Computed values

DFT-r2SCAN predicts that α-cobalt in P63/mmc (at a pressure of 15 GPa) has a magnetic moment per atom of 1.69 μB/atom. In experiments on Co (P63/mmc) at ambient pressure, the saturation moment per atom is 1.72 μB (bulk).
DFT-PBE predicts that infinite-layer CaFeO2 in P4/mmm (in the CaCuO2 lattice) has a magnetic moment per atom of 0.78 μB/atom.
DFT-PBE predicts that CrNbF6 in I4/mmm (+1.5% biaxial strain parallel to (001)) has a magnetic moment per atom of 0.38 μB/atom.
DFT-PBEsol gives La2Mn2O3Se2 in I4/mmm (-1% uniaxial strain along [100]) a magnetic moment per atom of 0.00 μB/atom.